Simulation summary

PtSnO4 (space group I4_1md) by r²SCAN -> shear modulus 86 GPa, elastic modulus (E) 230 GPa